First-principles data

According to HSE12s, a SnSi$_2$Ge$_3$(010) slab (space group Cmc2$_1$) (H-capped slab of thickness 10.5 Å) (remark: doubtful: this k-mesh is coarse for a metal) has an ionization potential (IP) of 4.1 eV.
At the r²SCAN+SOC level, RhPt3Zn4 (space group P4/mmm) shows a near-Fermi-level density of states (DOS, window half-width ≈ 0.4 eV) of 0.233 states/eV per atom.
According to r²SCAN+D3(BJ), the neutral V$_{\mathrm{I}}$ defect in a sheet of InYI$_6$ (32 atoms per supercell) has an ionization potential (IP) of 5.3 eV.
At the r2SCAN meta-GGA level, a sheet of CaGe2As2 (space group R-3m) (2 layers) shows a conduction band minimum below the vacuum level of 3.7 eV.